{"compound": "4H-SiC", "space_group": "P63mc", "system": "F on C's site next to Mg on Si's site, 4H polytype, charge 0, spin 1/2, on the hexagonal site of C and the quasi-cubic site of Si, about C1 symmetry", "method": "r²SCAN on HSE06 geometries", "remark": "this charge is never the stable one", "total carbon spin population [electrons]": 0.22, "total fluorine spin population [electrons]": 0.11, "total magnesium spin population [electrons]": 0.03, "total silicon spin population [electrons]": 0.64}